formula & system & method & remark & net Rh GPC at 200 °C [atoms/nm²] & net Rh GPC at 400 °C [atoms/nm²] \\
\hline
Rh thermal ALD process [RhCl(PF3)2]2/N2O on Rh(111) & doses: 10 Pa for 2 s then 100 Pa for 10 s, with 5 s purges & a mean-field microkinetic model on r2SCAN+rVV10//rev-vdW-DF2 (worse than guessing on published processes) & this model missed its lab check; the slab's lower magnetic state isn't used; no growth of Rh, with solid Rh2O3 favoured; that may be false, as this functional puts deposition too far uphill & 0.00 & 0.00 \\